Computed values

1. TiV3C2 (P3m1, No. 156): GGA-PBEsol (remark: without LO-TO splitting) top optical phonon 691 cm⁻¹
2. Sn7Se2Te5 (C2/m, No. 12), sheared by +1.5% between the [100] and [010] axes: r²SCAN (remark: doubtful: differences from other cells or methods may come from unequal k-meshes, smearings or other settings) lowest optical phonon at the zone centre (negative if imaginary) -57.76 cm⁻¹
3. hexagonal WSi2 (P6222), +1% uniaxial strain along [1-100]: TASK calculated smallest direct gap 0.884 eV
4. Cu2AgAl3S6 (C2, No. 5): DFT-LDA (remark: doubtful: it includes the strain energy of another functional's geometry) energy of mixing from CuAlS2 and AgAlS2 in the P-4m2 structure 6.353 meV/atom
5. ScRuCo2C (P4/mmm), -2% biaxial strain in the (001) plane: PBEsol+DMFT largest lasting moment of a d shell in the paramagnet 0.324 μB, largest instantaneous moment of a d shell 1.482 μB, mass enhancement of the quasiparticles 1.671
6. K2SnSTe2 (P3m1, No. 156): GGA-PBEsol lowest optical phonon at the zone centre (negative if imaginary) 36.58 cm⁻¹
7. HfTaSi2 (P4/mmm, No. 123): GGA-PBEsol density of states within about 0.2 eV of the Fermi level 0.601 states/eV per atom, mean Fermi velocity 5.291 10⁵ m/s, Drude plasma energy (mean over directions) 6.917 eV, Drude plasma energy (in the basal plane) 6.970 eV, Drude plasma energy (along c) 6.810 eV, resistivity times mean free path, ρλ (mean over directions) 7.342 10⁻¹⁶ Ω m²
8. B2NP (I-42d, No. 122): vdW-DF-cx volume 9 Å³ per atom
9. Tl4As3Bi (Amm2, No. 38): r²SCAN volume 33 Å³ per atom
10. Al3NP2 (P-4m2, No. 115): PET-MAD-S 1.6 (machine-learned potential) energy of formation -0.8 eV per atom
11. LiCu2AsS4 (I-42m, No. 121): SevenNet-0 (machine-learned potential) volume 19 Å³ per atom
12. InAl2NAs2 (P3m1, No. 156): AM05 calculated band gap 0.0 eV